Calculated properties

Within LAK on r2SCAN geometries, an O atom (neighbours Ga at 1.98 Å (which has 5 O), Zn at 2.01 Å (4 O), In at 2.11 Å (5 O), In at 2.53 Å (6 O); 2.36 Å from the defect) at interstitial H (charge 0; as H on metal; nearest metals Zn at 1.7 Å, Ga at 2.4 Å, In at 2.7 Å, Zn at 2.8 Å and Ga at 2.9 Å) in amorphous InGaZnO4 (remark: a learned potential made the glass; the structure isn't a minimum in HSE06; this form is never the stable one in HSE06) is found to have an isotropic hyperfine interaction constant of the ¹⁷O nucleus of -73.0 MHz, a ¹⁷O HFC tensor principal value of least magnitude of -46.0 MHz, an intermediate-magnitude principal component of the oxygen-17 hyperfine interaction of -46.0 MHz and a largest-magnitude ¹⁷O A-tensor principal component of -126 MHz.